First-principles data

| Compound | System | Theory | Remark | Result |
|---|---|---|---|---|
| *CH3C(O)NCH + *O → *CH3C(O)NC + *OH on Ru(10-15) | - | RPBE//rev-vdW-DF2 | not checked against measurements | energy of reaction with all species adsorbed separately 0.03 eV |
| decomposition of surface-bound Mo(OH) to surface-bound MoO and hydrogen adatom on Mo(321) | - | rev-vdW-DF2 | this method puts whole depositions too far uphill | energy of reaction with all species adsorbed separately -1.18 eV |
| bond-breaking step O3* → O2* + O* on oxygen-precovered rhodium (111), 6.0 O nm⁻² | slab area 1.01 × 10⁻¹⁴ cm² per cell | r2SCAN+rVV10//rev-vdW-DF2 | not checked against measurements; an adsorbed state may be short-lived; it may split as it lands; the slab's lower magnetic state isn't used | energy of reaction with all species adsorbed separately -2.33 eV |
| SiCl2CH3* → CH3* + SiCl2* on Si-terminated C54-TiSi2(111) | - | rev-vdW-DF2 | not checked against measurements | energy of reaction with all species adsorbed separately 0.32 eV |
| a-HfO2 with a surface OH coverage of 6.7 per nm² | reaction [C4H10N]* + HfCl4 → Cl* + [C4H10N]HfCl3 at a full inhibitor layer of butylamine (bound by BuNH2 + OH* → C4H10N* + H2O; 4.2 per nm²), less one molecule per cell,, 1.19 nm² of surface per supercell | optB88-vdW//r2SCAN+rVV10 | not checked against measurements; in the adsorbed product the ligand only bridges to the surface; one patch of a glass that a learned potential made | E(adsorbed products) − E(separated reactants) -1.46 eV |
| Al2O3 in non-crystalline form | reaction Al-O + HCl → Al-Cl + H-O of one molecule with one Al-O bond, breaking one 1.77 Å bond, chosen for its low saddle-point energy, between an attacked Al with 4 O ligands and a leaving O linking 3 Al at 91° and 138° to the bond | PBE0-D3(BJ) on r2SCAN+rVV10 geometries | the same calculation in r2SCAN+rVV10 missed its lab check on reaction energies; a learned potential made the glass; other bonds change too; the search is unsure in glasses with a metal; the molecule falls apart with next to no barrier; the attacked bond doesn't fully break | product-state energy with the free molecule plus empty glass as the zero of energy (negative = more stable) -0.30 eV |
| (0001) surface of β-Si3N4 with 6.0 OH and 6.0 NH groups per square nanometre | reaction O-H* + SiMe3(NMe2) → O-SiMe3* + HNMe2 (SiMe3(NMe2) = (dimethylamino)trimethylsilane), 1.50 nm² of surface per supercell | HSE06-D3(BJ)//r2SCAN+rVV10 | not checked against measurements; the slab has a lower form | E(adsorbed products) − E(separated reactants) -1.60 eV; reaction energy to the fully separated products, referenced to the separated reactants -1.11 eV; energy required to desorb the gaseous product 0.49 eV |
| decomposition of surface-bound CCO to surface-bound C2 and oxygen adatom on Cu(111) | - | r2SCAN+rVV10//rev-vdW-DF2 | not checked against measurements | energy of reaction with all species adsorbed separately 1.17 eV |
| reaction MoH2Cp2* → MoH2(Cp)* + (Cp)* on Si-terminated tetragonal MoSi2(112) | - | r2SCAN+rVV10//rev-vdW-DF2 | this method puts whole depositions too far uphill; the surface itself rearranges | energy of reaction with all species adsorbed separately -1.49 eV |
| amorphous SiO2 with 4.1 OH per nm² | reaction [C2H3O2]* + Ru(acac)2(CO)2 → [C2H3O2]Ru(acac)2(CO)* + CO (Ru(acac)2(CO)2 = bis(acetylacetonato)dicarbonylruthenium) at a full inhibitor layer of acetic acid (bound by AcOH + OH* → C2H3O2* + H2O; 3.4 per nm²), 1.45 nm² cell | ωB97M-V//r2SCAN+rVV10 | not checked against measurements; one patch of a glass that a learned potential made; the slab has a lower form | E(adsorbed products) − E(separated reactants) 0.00 eV |
| Ir(111) with 1.0 Cl per nm² on its terrace | etch step *IrCl2 + *Cl → IrCl3(g) (the Ir is an adatom, and takes Cl from the terrace), 1.02 nm² cell | rev-vdW-DF2//r2SCAN+rVV10 | not checked against measurements; other bonds change too; the initial surface has a lower form | surface reaction energy before product desorption 0.27 eV |
| H-terminated Si(110) except at the reaction site | reaction SiH2(g) → SiH2* (addition to dangling bonds; the Si atom bridges the two sites) at two bonded surface atoms (bare Ge and bare Ge), slab model with a 1.25 nm² lateral cell | rev-vdW-DF2//r2SCAN+rVV10 | not checked against measurements; a structure isn't fully relaxed | reaction energy relative to the separated reactants -2.51 eV |